Crystal & Symmetry & System & Functional & Result \\
\hline
Ag$_{2}$CO$_{3}$ & P2$_{1}$/m & - & the Bethe-Salpeter equation for an X-ray absorption spectrum (on r²SCAN's bands) & cross-section at the first peak of the C K edge by the Bethe-Salpeter equation 8.30 Mb \\
NbCuO$_{3}$ & C2/m & (110) surface plane & r2SCAN & surface energy 0.59 J/m² \\
CrV$_{2}$Ti & Immm & (015) surface plane & r2SCAN & work function 3.78 eV \\
CaAu6Bi2 & P3m1 & - & r2SCAN & bulk modulus 101 GPa \\